crystal & space group & system & functional & remark & result \\
\hline
wurtzite beryllium sulfide & - & (11-20)-plane biaxial strain: -0.75% & SevenNet-l3i5+D3(BJ) (machine-learned potential) & - & lowest optical-branch frequency at the BZ center (negative for an imaginary mode) 146.8 cm-1 \\
Si2STeSe2 & Cm & - & LDA & doubtful: it relaxed to a cell whose proportions differ from the given one's by over 8% & E_form -0.34 eV atom⁻¹ \\
Mo5Ru3 & P4/mmm & - & r²SCAN & - & mean atomic volume 15.1 Å³ per atom \\
ZrTe2S & P21/m & - & r2SCAN+D3(BJ) & without LO-TO splitting & maximum zone-center phonon frequency (no LO-TO splitting) 323 cm-1 \\
BaSrAl4S4Se4 & C222 & at p = 4 GPa & r²SCAN & - & static dielectric constant ε_0 7.8 \\
CsRb2LaI6 & R3 & - & HSE06 & - & mean atomic volume 57.6 Å³ per atom \\
CaYCuS3 & C2/m & - & DSH & - & theoretical band gap 2.26 eV \\
MgHfNi2 & Fm-3m & - & optB88-vdW & - & lowest optical-branch frequency at the BZ center (negative for an imaginary mode) 135.2 cm-1 \\